{"compound": "trigonal Th2AsN2", "space_group": "No. 164", "method": "r2SCAN", "phonon-limited resistivity at 300 K along the most conductive direction (r2SCAN) [μΩ-cm]": 181.65}
{"compound": "rhombohedral Hf2CBi", "space_group": "No. 166", "method": "r2SCAN", "phonon-limited resistivity at 300 K along the most conductive direction (r2SCAN) [μΩ-cm]": 19.46, "r2SCAN electrical resistivity anisotropy ratio (max/min)": 4.85, "ρ_ph(77 K) from Ziman's resistivity formula [μΩ-cm]": 5.52, "temperature coefficient of the phonon-limited resistivity at 300 K in r2SCAN [% per K]": 0.353, "Drude relaxation time at 300 K (r2SCAN) [fs]": 5.7, "r2SCAN plasma frequency [eV]": 5.72}
{"compound": "hexagonal HfPtAl intermetallic", "space_group": "No. 189", "method": "r2SCAN", "phonon-limited resistivity at 300 K along the most conductive direction (r2SCAN) [μΩ-cm]": 33.31}
{"compound": "Cr3Si-type Nb3Rh", "method": "r2SCAN", "phonon-limited resistivity at 300 K along the most conductive direction (r2SCAN) [μΩ-cm]": 33.16, "r2SCAN electrical resistivity anisotropy ratio (max/min)": 1.00, "Ziman resistivity ρ_e-ph at T = 77 K (r²SCAN) [μΩ-cm]": 4.89, "temperature coefficient of the phonon-limited resistivity at 300 K in r2SCAN [% per K]": 0.364, "Drude relaxation time at 300 K (r2SCAN) [fs]": 9.9, "r2SCAN plasma frequency [eV]": 3.87}
{"compound": "La2CuGa", "space_group": "Pmmn", "method": "r2SCAN", "phonon-limited resistivity at 300 K along the most conductive direction (r2SCAN) [μΩ-cm]": 113.81}
{"compound": "orthorhombic Na2Pt3Al9 intermetallic", "space_group": "No. 63", "method": "r2SCAN", "phonon-limited resistivity at 300 K along the most conductive direction (r2SCAN) [μΩ-cm]": 22.14}
{"compound": "hexagonal Au2InGa2 intermetallic", "space_group": "No. 194", "method": "r2SCAN", "phonon-limited resistivity at 300 K along the most conductive direction (r2SCAN) [μΩ-cm]": 9.75, "r2SCAN electrical resistivity anisotropy ratio (max/min)": 2.26, "Ziman resistivity ρ_e-ph at T = 77 K (r²SCAN) [μΩ-cm]": 2.45, "temperature coefficient of the phonon-limited resistivity at 300 K in r2SCAN [% per K]": 0.346, "Drude relaxation time at 300 K (r2SCAN) [fs]": 9.4, "r2SCAN plasma frequency [eV]": 6.58}
{"compound": "monoclinic Ag3Al5 intermetallic", "space_group": "No. 8", "method": "r2SCAN", "phonon-limited resistivity at 300 K along the most conductive direction (r2SCAN) [μΩ-cm]": 6.78, "r2SCAN electrical resistivity anisotropy ratio (max/min)": 1.14, "Ziman resistivity ρ_e-ph at T = 77 K (r²SCAN) [μΩ-cm]": 0.92, "temperature coefficient of the phonon-limited resistivity at 300 K in r2SCAN [% per K]": 0.381, "Drude relaxation time at 300 K (r2SCAN) [fs]": 16.8, "r2SCAN plasma frequency [eV]": 6.42}